{"formula": "Sr₇CaTi₈O₂₄", "sg": "#221", "xc": "PET-OMat-S (machine-learned potential)", "volume per atom [Å^3/atom]": 12.2}
{"formula": "TaNbCN", "sg": "#174", "xc": "PET-OMat-S (machine-learned potential)", "volume per atom [Å^3/atom]": 12.0}